Calculated properties

[the RPA on the spins' coupling (on r2SCAN+U's orbitals)] (H₃O)Fe₂O(AsF₆)₄F in Pmn2₁: RPA energy gain of ferromagnetic over antiparallel alignment = -204 meV per magnetic atom